Computed values

monoclinic ZrO2 in P21/c, no. 14, H(i)-Cl(O) complex, in its lowest form at each charge by hybrid DFT (HSE06) (remark: the supercell may bias an open shell's anisotropy; not checked against measurements) => ΔE_form at ε_vol = -1.5% (hydrostatic), q = -1, E_F at VBM 147 meV, ΔE_form at ε_vol = +1.5% (hydrostatic), q = -1, E_F at VBM -133 meV, ΔE_form (-2% biaxial strain, (001) plane, q = -1, E_F at VBM) 608 meV, ΔE_form (+2% biaxial strain, (001) plane, q = -1, E_F at VBM) -487 meV, formation energy relative to the unstrained crystal at -1% strain under [100] uniaxial stress, charge -1, Fermi energy at the valence band edge 76 meV, formation energy relative to the unstrained crystal at +1% strain under [100] uniaxial stress, charge -1, Fermi energy at the valence band edge -81 meV
a free-standing (101) film of 5 cation layers cut from tetragonal (P42/nmc) HfO2, indexed on a 3.6 × 3.6 × 5.2 Å cell, at -1.5% biaxial strain, bare by r2SCAN+rVV10 (remark: not checked against measurements; the k-mesh can miss a band edge) => EA (bulk band edge, mean of both faces) 2.58 eV
low-density a-InGaZnO4 (ρ = 5.24 g/cm³), O atom (bonded to 3 In and 1 Zn; 3.51 Å from the defect) at an O vacancy (charge +2; the missing O was bonded to 2 Ga and 1 Zn; nearest metals Zn at 2.3 Å, Ga at 2.5 Å, Ga at 2.7 Å, In at 3.3 Å and Ga at 3.8 Å) by HSE06 on r2SCAN geometries (remark: such values missed their lab check; a learned potential made the glass; includes a lasting rearrangement of the glass) => C_Q(¹⁷O) 4.32 MHz
gaseous CI3, name: triiodomethyl radical by binary-encounter-Bethe (BEB) theory on Hartree-Fock orbitals with an ωB97M-V threshold (remark: not checked against measurements) => ⟨σ_ion v⟩ for Maxwellian electrons at kT_e = 2 eV 1e-15 m³/s, ⟨σ_ion v⟩ for Maxwellian electrons at kT_e = 3 eV 6.8e-15 m³/s, ⟨σ_ion v⟩ for Maxwellian electrons at kT_e = 5 eV 3.6e-14 m³/s, ⟨σ_ion v⟩ for Maxwellian electrons at kT_e = 10 eV 1.5e-13 m³/s
the Σ73 (830)[001] symmetric tilt grain boundary in fcc Cu by DFT (r2SCAN) (remark: not checked against measurements) => interfacial work of separation 2.78 J m⁻²
the gas-phase dissociative ionization e⁻ + TeS2 → TeS + S⁺ + 2 e⁻ by r2SCAN-D4//ωB97X-D3(BJ) (remark: not checked against measurements) => thermochemical threshold at 0 K 13.04 eV
capacitor at V = 0 (film: wurtzite Al0.75Y0.25N (0001), both electrodes: CoSi2 (111) with Si termination), 8 cation planes thick, ordered alloy with zigzag chains of the rarer cation, fluorite-type CoSi2 strained to fit the film, abrupt single-domain model by PBEsol with a finer k-mesh on r2SCAN+rVV10 geometries (remark: the same calculation in r2SCAN+rVV10 missed its lab check; an electrode reconstructed; includes any change in the interface's bonding) => n-type SBH difference between polarization states (away from minus toward the electrode) -0.46 eV
ZrO2 with the monoclinic P21/c structure, N incorporated on 3.12% of anion sites, O-site vacancies (1.56%) providing charge compensation, clamped to the polar phase's (111) plane at -2% biaxial strain, in its own lowest orientation, Zr32O61N2 cell by DFT-PBEsol (remark: not checked against measurements; the monoclinic phase is strongly distorted) => shortest lattice parameter of the pseudocubic cell 5.063 angstrom, intermediate pseudocubic lattice parameter 5.158 angstrom, longest edge of the pseudocubic cell 5.341 angstrom